Simulation summary

formula	space group	method	result
Hf₄SiC₂As	P6̄m2	PET-OMat-S (machine-learned potential)	shear modulus (Hill average) 99.07 GPa; Young's modulus (Hill average) 248.1 GPa; elastic constant C11 262.6 GPa; elastic constant C12 103.3 GPa; elastic constant C13 115.7 GPa; elastic constant C33 316.1 GPa
Y₂AgAuTe	P6̄m2	MACE-MPA-0 (machine-learned potential)	shear modulus (Hill average) 21.55 GPa; Young's modulus (Hill average) 58.10 GPa; elastic constant C11 108.9 GPa; elastic constant C12 69.32 GPa; elastic constant C13 36.08 GPa; elastic constant C33 87.44 GPa
tetragonal LaVO4	I41/amd	DFT-PBEsol	shear modulus (Hill average) 34.83 GPa; Young's modulus (Hill average) 94.98 GPa; elastic constant C11 198.7 GPa; elastic constant C12 38.08 GPa; elastic constant C13 77.82 GPa; elastic constant C33 297.1 GPa
Hg2Zn3S2Te3	R3m	PET-OMAD-S (machine-learned potential)	shear modulus (Hill average) 18.29 GPa; Young's modulus (Hill average) 48.95 GPa; elastic constant C11 76.70 GPa; elastic constant C12 36.43 GPa; elastic constant C13 33.54 GPa; elastic constant C33 96.18 GPa
AgGaSe₂O₈	C2/m	MACE-MPA-0 (machine-learned potential)	shear modulus (Hill average) 15.02 GPa; Young's modulus (Hill average) 40.18 GPa; Poisson's ratio (Hill average) 0.338; longitudinal speed of sound in a polycrystal 3.797 km/s; transverse speed of sound in a polycrystal 1.879 km/s; elastic Debye temperature 254.2 K
Ga2SSe2	I41md	MACE-MPA-0 (machine-learned potential)	shear modulus (Hill average) 11.17 GPa; Young's modulus (Hill average) 29.33 GPa; elastic constant C11 60.66 GPa; elastic constant C12 15.12 GPa; elastic constant C13 9.93 GPa; elastic constant C33 46.31 GPa
Cs2Li2MgZnS4	C222	PET-OMAD-S (machine-learned potential)	shear modulus (Hill average) 20.22 GPa; Young's modulus (Hill average) 47.98 GPa; highest zone-centre vibration of the computed cell 453.6 cm⁻¹; energy of mixing from CsLiMgS2 and CsLiZnS2 in the I-4m2 structure 1.982 meV/atom; Poisson's ratio (Hill average) 0.187; longitudinal speed of sound in a polycrystal 3.827 km/s
Ge₃Ga₃Sb₃Se₂S	P31m	rVV10	shear modulus (Hill average) 18.36 GPa; Young's modulus (Hill average) 46.36 GPa; highest zone-centre vibration of the computed cell 266.0 cm⁻¹; energy of mixing from GeGaSbSe and GeGaSbS in the P3m1 structure -1.299 meV/atom; Poisson's ratio (Hill average) 0.263